* the transition state of the gas-phase protolysis RuOF4 + (CH3)2NNH2 → RuO(CH3N(CH3)NH)F3 + HF, singlet path: ωB97X-D3(BJ) r(H–F) for the bond being formed 1.18 Å, Mayer bond order (MBO) of the H–F bond being formed 0.46
* IrF₆···CH₃C(O)OH reactant complex on the gas-phase protonolysis pathway to Ir(CH₃C(O)O)F₅ + HF, quartet: ωB97X-D3(BJ) hydrogen–fluorine distance for the bond that the reaction forms 1.20 Å, Mayer bond order of the H–F bond formed in the reaction 0.43